Simulation summary

| Crystal | Case | Theory | Remark | O 1s binding energy (referenced to the vacuum level of the adsorbate-free surface, calibrated to one measured line) [eV] | O 1s BE shift from the substrate signal [eV] |
|---|---|---|---|---|---|
| bare, unpassivated (001) surface of the monoclinic polymorph of HfO$_2$ | surface O atom (bonded to 2 Hf, and to Si of the adsorbate; 0.1 Å above the adsorbate-free surface's top heavy atom) beside intact adsorbed Si2H6, coverage = 0.95/nm2 | PBEsol ΔSCF on r2SCAN+rVV10 geometries | its lab check passed, but had no case like this; the surface is metastable, as it has a lower form; at best metastable, as a reacted form is lower; a bond of the surface opens | 536.70 | 0.52 |